DFT-PBEsol gives Ti₆RuCu₅ [Cmm2, No. 35] a bulk modulus of 151 GPa. DFT-PBEsol predicts that ordered Hf₀.₅Ti₀.₅Ge₂ [C2/m, No. 12] has a bulk modulus of 118 GPa. PET-MAD-S 1.6 (machine-learned potential) predicts that Y₄Pt₄GaSn₅ [P1, No. 1] has a bulk modulus of 98 GPa. hybrid DFT (HSE06) gives Y₄SiPTeSe [P2/m, No. 10] a bulk modulus of 74 GPa. PET-MAD-S 1.6 (machine-learned potential) gives ordered Hg₀.₅Zn₀.₅Se [Pmn2₁, No. 31] a bulk modulus of 52 GPa. DFT-PBEsol predicts that Zr₂TiVN₄ [R3m, No. 160] has a bulk modulus of 285 GPa. DFT-PBEsol predicts that PdBiAs [P213] has a bulk modulus of 103 GPa. PET-OMat-S (machine-learned potential) predicts that YScZnIn [F-43m, No. 216] has a bulk modulus of 64 GPa. DFT-PBEsol predicts that Ga₃BN₂P₂ [P3m1, No. 156] has a bulk modulus of 135 GPa. PET-OMat-S (machine-learned potential) gives BaWFeP₂ [I-4m2, No. 119] a bulk modulus of 79 GPa. DFT-PBEsol gives TiMo₃N₄ [P6₃/mmc, No. 194] a bulk modulus of 358 GPa. PET-OMat-S (machine-learned potential) predicts that La₂Y₃PdPt [P-1, No. 2] has a bulk modulus of 44 GPa. DFT-PBEsol gives ordered Hf₀.₇₅Ti₀.₂₅P [P3m1, No. 156] a bulk modulus of 153 GPa. DFT-PBEsol gives MgBeSi₂As₂P₂ [C2, No. 5] a bulk modulus of 78 GPa. DFT-PBEsol gives PtCuGa4 [P4/mmm] a bulk modulus of 109 GPa. MACE-MPA-0 (machine-learned potential) gives TiIn₂ [Cmmm, No. 65] a bulk modulus of 79 GPa.